First-principles data

1. cubic AgCuAl (F-43m): PBEsol lowest zone-centre optic mode frequency (negative when imaginary) 174.1 cm^-1, λ_ep 0.478, electron mean free path λ (300 K) 12.30 nm